DFT results

formula	symmetry	functional	result
RbHgBr3	P4/mmm, No. 123	r²SCAN+rVV10	cell volume per atom 31.8 Å3/atom
OsSeS (2 1 1) surface	P213, No. 198	r2SCAN	γ_surf 1.60 J/m2
NaAcMg4Zn12N12	P3, No. 143	HSEsol	magnetization M 0.00 μB per atom
Ta3Co2Sb2	I4/mmm, No. 139	r2SCAN	cell volume per atom 19.1 Å3/atom